A freestanding sheet of ReSeTe was studied in GGA-PBEsol, where its lowest optical phonon at the zone centre (negative if imaginary) equals 102.5 cm⁻¹.

Within DFT-LDA, ScIn2GaO6 (R3) is found to have a lowest optical phonon at the zone centre (negative if imaginary) of 140.9 cm⁻¹.

Within GGA-PBE, marcasite-type RuTe2 (uniaxial [100] strain of +3.6%) is found to have a lowest optical phonon at the zone centre (negative if imaginary) of 96.42 cm⁻¹.

Within PET-OMat-S (machine-learned potential), CsCd4P3 (R-3m, rhombohedral) is found to have a lowest optical phonon at the zone centre (negative if imaginary) of 35.83 cm⁻¹.